Computed values

compound & symmetry & method & CBM effective mass [m_e] \\
\hline
AlCaSiH & P3m1 & r2SCAN & 0.35 \\
Cs2KTlCl4 & P2/m & r2SCAN+rVV10 & 0.70 \\
Ti$_2$Sc$_2$O$_5$S$_2$ & I4/mmm & r2SCAN & 0.96 \\
Ag$_2$CeRb$_2$Se$_4$ & C2/m & r2SCAN+rVV10 & 26.00 \\
AuAsOS & P21 & r2SCAN & 0.98 \\
MnFeCl6 & C2/m & r2SCAN+U+rVV10 & 2.30 \\
Na$_2$K$_3$I$_5$ & Immm & r2SCAN+rVV10 & 0.32 \\
K3Sr2RhO6 & C2/m & r2SCAN & 9.30 \\
Tl3HoEr2Te6 & C2/m & r2SCAN+rVV10 & 0.54 \\
AuNa$_3$K$_2$O$_4$ & C2/m & r2SCAN & 0.57 \\
CH$_6$ClN$_2$NaO$_2$ & Pmn2$_1$ & r2SCAN+rVV10 & 0.58 \\
CaCs$_2$I$_3$Br & Immm & r2SCAN+rVV10 & 0.68 \\
Er2HoNa3Te6 & C2/m & r2SCAN+rVV10 & 0.45 \\
FeLiRbSe$_2$ & I-4m2 & r2SCAN & 15.00 \\
CrBiS$_3$ & P2$_1$/m & r2SCAN+rVV10 & 1.00 \\
KSeO2F & P21/m & r2SCAN & 1.20 \\